{"formula": "hydroxylated monoclinic HfO2(-111) surface (2.3 terminal OH/nm², 2.3 bridging OH/nm²)", "case": "O atom (in H3OSi; bonded to H and Si, and to Hf of the surface) of the adsorbed product of the step O-SiH2(NEt2)* + H2O → O-SiH2(OH)* + HNEt2 (earlier: SiH2(NEt2)2 binds at O-H and loses NEt2 as HNEt2), areal coverage of 0.76 per square nanometer", "xc": "PBEsol ΔSCF on r2SCAN+rVV10 geometries", "remark": "its lab check passed, but had no case like this; the product may have lower forms", "core-level O 1s binding energy (from the vacuum level of the adsorbate-free surface, calibrated to one measured line) [eV]": 537.76, "core-level O 1s binding-energy shift (relative to the substrate's own line) [eV]": 2.41}
{"formula": "a-SiO2 capped with 2.1 trimethylsiloxy and 2.1 OH groups per nm²", "case": "O atom (in C7H6O; bonded to C, and to Si of the surface) of reacted benzaldehyde (turned into C8H9O (with CH3 from the slab, on Si)), areal coverage of 0.69 per square nanometer", "xc": "PBEsol ΔSCF on r2SCAN+rVV10 geometries", "remark": "its lab check passed, but had no case like this; one small patch, and a learned potential made the glass; the surface is metastable, as it has a lower form; other products may be lower", "core-level O 1s binding energy (from the vacuum level of the adsorbate-free surface, calibrated to one measured line) [eV]": 536.84, "core-level O 1s binding-energy shift (relative to the substrate's own line) [eV]": -0.70}